Calculated properties

Task: estimate the PBEsol result for Sc2AsPO8 (I-4m2).
Answer: computed E_gap 4.15 eV

Q: What does PBE0@PBE give for tetragonal ordered Mg₀.₅Zn₀.₅O (No. 123)?
A: The computed E_gap is 3.99 eV.
In the lab, Mg0.5Zn0.5O (alloy) shows a band gap of 4.5 eV (film, metastable solid solution).